Simulation summary

Within PET-MAD-S 1.6+D3(BJ) (machine-learned potential), TaRuP [F-43m] (remark: without LO-TO splitting) is found to have a maximum zone-center phonon frequency (no LO-TO splitting) of 306 cm-1. WB [P21/m] was studied in LDA, where its density of states within about 0.4 eV of the Fermi energy equals 0.380 states/eV per atom.